With r2SCAN with HSE06 band edges, we obtain for the S vacancy (V<sub>S</sub>) in As1 Cu1 Ga2 S2 in I-4m2, No. 119 a (0/−) defect level above the top of the valence band of 0.60 eV, a (0/−) defect level below the bottom of the conduction band of 0.56 eV, a (−/2−) defect level above the top of the valence band of 1.16 eV and a (−/2−) defect level below the bottom of the conduction band of 0.01 eV.
With HSE06, we obtain for substitutional Ba on the K site (Ba<sub>K</sub>) in Ga1 H4 K1 in Pnma, No. 62 a (+/−) defect level above the top of the valence band of 5.00 eV, a (+/−) defect level below the bottom of the conduction band of 1.24 eV, a (−/3−) defect level above the top of the valence band of 6.15 eV and a (−/3−) defect level below the bottom of the conduction band of 0.09 eV.
With r2SCAN+rVV10 with HSE06 band edges, we obtain for Zn on the Te site (Zn<sub>Te</sub>) in Mg1 Te3 Zn2 in Cc, No. 9 (position 4a, x/a = 0.37, y/b = 0.24, z/c = 0.63) a (−/2−) defect level above the top of the valence band of 2.05 eV and a (−/2−) defect level below the bottom of the conduction band of 0.54 eV.
With HSE06, we obtain for the B-Li pair (B<sub>Ga</sub>–Li<sub>Ga</sub>) in Ga1 N1 (remark: the host may rearrange around B_Ga–Li_Ga(+2); the host may rearrange around B_Ga–Li_Ga(+1)) a (2+/+) defect level above the top of the valence band of 0.02 eV and a (2+/+) defect level below the bottom of the conduction band of 3.18 eV.